Calculated properties

- Sc2SbTe (space group Pmmn): HSE06 electronic density of states near the Fermi level (within about 0.2 eV) 0.389 states/eV per atom
- Zr2AgNi3In2 (space group P-4m2), -1.5% uniaxial strain along [001]: SOGGA11 electronic density of states near the Fermi level (within about 0.2 eV) 0.731 states/eV per atom, energy relative to the unstrained structure 0.784 meV per atom, uniaxial normal stress (compression negative) -0.760 GPa
- Ta4InSnC2 (space group P-6m2): WC electronic density of states near the Fermi level (within about 0.2 eV) 0.439 states/eV per atom
- Nb4In3 (space group I4/mmm), on the lattice of Nb4Al3: PBEsol electronic density of states near the Fermi level (within about 0.2 eV) 0.715 states/eV per atom
- CePtPO (space group P4/nmm), at 8 GPa: SCAN+rVV10 electronic density of states near the Fermi level (within about 0.2 eV) 0.837 states/eV per atom
- Sc4AgNi2Li (space group R-3m): r2SCAN electronic density of states near the Fermi level (within about 0.2 eV) 0.688 states/eV per atom, Hill shear modulus 31.35 GPa, E_VRH 83.83 GPa, elastic constant C11 127.5 GPa, elastic constant C12 66.80 GPa, elastic constant C13 64.86 GPa
- Zn4HgO5 (space group I4/m): r2SCAN electronic density of states near the Fermi level (within about 0.2 eV) 0.072 states/eV per atom
- Co3Ge (space group Cmcm), spins ferromagnetic: r2SCAN (remark: doubtful: it relaxed to a cell whose proportions differ from the given one's by over 8%) electronic density of states near the Fermi level (within about 0.2 eV) 0.605 states/eV per atom, spin polarization near EF -34.30 %, largest local magnetic moment (spin contribution) 1.928 μB